Computed values

## gold (Au) [No. 225], Mg_Au at the (111) CTB
r2SCAN (VASP) results
remark: this method missed its lab check
change in fault energy per 1% of sites, estimated for a dilute random solid solution: -0.5 mJ/m²

## titanium (Ti) [No. 194], Ru solute atom at an Ti lattice site near the I2 SF on (0001)
DFT (r2SCAN) results
remark: this method missed its lab check; a lower structure may be missing
change in fault energy per 1% of sites, estimated for a dilute random solid solution: -8.5 mJ/m²